Simulation summary

formula	case	method	remark	solute segregation energy, referenced to a substitutional site in bulk Mo (negative values favour segregation) [eV]
Cl at the [1-10] Σ11 (332) symmetric tilt grain boundary in bcc Mo	most stable interstitial site, solute coverage of 1 atom per 0.93 nm²	r2SCAN	this method missed its lab check	-1.83